Computed values

According to r2SCAN meta-GGA, hexagonal Ba₂Pd₆P₃ in P6̄2m has a mean interband ε2 from 800 to 2500 nm of 26.

At the r2SCAN meta-GGA level, tetragonal Ru₄Ga₃B₂ in P4/mmm shows a mean interband ε2 from 800 to 2500 nm of 25.